Computed values

- Sn4RhFeCa2 (Amm2): DFT (r2SCAN) Fe–Sn nearest-neighbor distance 2.73 Å, Rh–Sn nearest-neighbor distance 2.73 Å, Ca–Rh nearest-neighbor distance 3.08 Å, Ca–Fe nearest-neighbor distance 3.10 Å
- GaBiSr2O6 (I4/m): DFT (r2SCAN) Ga–O nearest-neighbor distance 1.97 Å, Bi–O nearest-neighbor distance 2.09 Å, Sr–O nearest-neighbor distance 2.59 Å
- Na2HfTe3 (C2/m): r2SCAN+rVV10 Hf–Te nearest-neighbor distance 2.89 Å, Na–Te nearest-neighbor distance 3.07 Å
- ordered RhSb0.5As0.5 (P2_1/m): DFT (r2SCAN) Rh–As nearest-neighbor distance 2.43 Å, Rh–Sb nearest-neighbor distance 2.60 Å
- K14In4O13 (P21/c): DFT (r2SCAN) In–O nearest-neighbor distance 2.03 Å, K–O nearest-neighbor distance 2.54 Å
- YPdSi2 (Pnma): DFT (r2SCAN) Pd–Si nearest-neighbor distance 2.37 Å, distance between nearest silicon atoms 2.39 Å, Y–Si nearest-neighbor distance 2.96 Å
- Sr3SnCl8 (I4/mmm): r2SCAN+rVV10 Sn–Cl nearest-neighbor distance 2.98 Å, Sr–Cl nearest-neighbor distance 3.00 Å
- AlPtNb6 (Pm-3): DFT (r2SCAN) distance between nearest niobium atoms 2.57 Å, Nb–Pt nearest-neighbor distance 2.89 Å, Nb–Al nearest-neighbor distance 2.90 Å
- Ga4Mg2Ge (I4/mmm): DFT (r2SCAN) distance between nearest gallium atoms 2.55 Å, Ga–Ge nearest-neighbor distance 2.74 Å, Mg–Ge nearest-neighbor distance 2.88 Å
- Ir3Th7 (P6_3mc): DFT (r2SCAN) Th–Ir nearest-neighbor distance 2.88 Å
- C8H8Cl2CuNO2 (P-1): r2SCAN+rVV10 H–Cl nearest-neighbor distance 2.21 Å, Cu–Cl nearest-neighbor distance 2.23 Å
- InAgFr2Br6 (Fm-3m): r2SCAN+rVV10 In–Br nearest-neighbor distance 2.69 Å, Ag–Br nearest-neighbor distance 2.81 Å, Fr–Br nearest-neighbor distance 3.89 Å
- Ga2Rh2Sr (P4/nmm): DFT (r2SCAN) Rh–Ga nearest-neighbor distance 2.49 Å, Sr–Rh nearest-neighbor distance 3.23 Å
- CsRe(CN)3 (Fm-3m): DFT (r2SCAN) C–N nearest-neighbor distance 1.18 Å, Re–N nearest-neighbor distance 2.01 Å, Re–C nearest-neighbor distance 2.04 Å, Cs–C nearest-neighbor distance 3.74 Å
- Sr3Au9Ga2 (Immm): DFT (r2SCAN) Au–Ga nearest-neighbor distance 2.62 Å, distance between nearest gold atoms 2.76 Å, Sr–Au nearest-neighbor distance 3.24 Å
- PtSr2LiO6 (P2_1/c): DFT (r2SCAN) Pt–O nearest-neighbor distance 1.91 Å, Li–O nearest-neighbor distance 2.05 Å, Sr–O nearest-neighbor distance 2.55 Å
- Al2Zn3La3 (Cmcm): DFT (r2SCAN) Zn–Al nearest-neighbor distance 2.61 Å, La–Zn nearest-neighbor distance 3.16 Å
- RhZrSi (P-62m): DFT (r2SCAN) Rh–Si nearest-neighbor distance 2.49 Å, Zr–Si nearest-neighbor distance 2.76 Å
- Sn2GaRh5 (Pbam): DFT (r2SCAN) Rh–Ga nearest-neighbor distance 2.53 Å, Rh–Sn nearest-neighbor distance 2.64 Å
- K2ZnAt4O12·2H2O (C2): DFT (r2SCAN) O–H nearest-neighbor distance 1.00 Å, At–O nearest-neighbor distance 1.93 Å, Zn–O nearest-neighbor distance 1.98 Å, K–O nearest-neighbor distance 2.69 Å
- CaSnO3 (I4/mcm): DFT (r2SCAN) Sn–O nearest-neighbor distance 2.03 Å, Ca–O nearest-neighbor distance 2.46 Å
- HfZrFeSi2 (C2/m): DFT (r2SCAN) Fe–Si nearest-neighbor distance 2.27 Å, Hf–Si nearest-neighbor distance 2.70 Å, Zr–Si nearest-neighbor distance 2.75 Å
- SnCo6La12 (Im-3): DFT (r2SCAN) distance between nearest cobalt atoms 2.27 Å, La–Co nearest-neighbor distance 2.79 Å, La–Sn nearest-neighbor distance 3.72 Å
- VTiSi (I4/mmm): DFT (r2SCAN) distance between nearest vanadium atoms 2.50 Å, V–Si nearest-neighbor distance 2.55 Å, Ti–Si nearest-neighbor distance 2.57 Å
- Th(NO3)2(OH)2·2H2O (C2/c): r2SCAN+rVV10 H–O nearest-neighbor distance 0.97 Å, N–O nearest-neighbor distance 1.23 Å, Th–O nearest-neighbor distance 2.32 Å
- K3HoSi2O7 (P63/mcm): DFT (r2SCAN) Si–O nearest-neighbor distance 1.62 Å, Ho–O nearest-neighbor distance 2.23 Å, K–O nearest-neighbor distance 2.74 Å
- AlPtSi (F-43m): DFT (r2SCAN) Pt–Al nearest-neighbor distance 2.51 Å, Pt–Si nearest-neighbor distance 2.51 Å
- Dy3Rb3TeS8 (R-3m): r2SCAN+rVV10 Te–S nearest-neighbor distance 2.68 Å, Dy–S nearest-neighbor distance 2.74 Å, Rb–S nearest-neighbor distance 3.31 Å
- Sc8P3Se4 (C2/m): DFT (r2SCAN) Sc–P nearest-neighbor distance 2.57 Å, Sc–Se nearest-neighbor distance 2.67 Å
- V3La2Si4 (P2_1/c): DFT (r2SCAN) V–Si nearest-neighbor distance 2.52 Å, La–Si nearest-neighbor distance 2.95 Å
- IrRhZr4 (I422): DFT (r2SCAN) Zr–Ir nearest-neighbor distance 2.80 Å, Zr–Rh nearest-neighbor distance 2.80 Å
- ordered Rb1.5Na0.5ZnF4 (P-3m1): DFT (r2SCAN) Zn–F nearest-neighbor distance 1.85 Å, Na–F nearest-neighbor distance 2.26 Å, Rb–F nearest-neighbor distance 2.62 Å